DFT results

crystal & case & method & remark & log10 of the per-bond transition state theory rate in s⁻¹ at 80 °C with 1 M preformed etchant complex \\
\hline
aqueous-phase scission of the germanium–oxygen bond in Ge(OH)3-OGe(OH)3 (a molecular model for GeO2) by HBr & 3 further explicit waters, etchant at 1 mol/L, its parts already together, associative path & PBE0-D3(BJ)/SMD//B3LYP-D4 & this method missed its lab check; the change with temperature is unreliable & 5.4 \\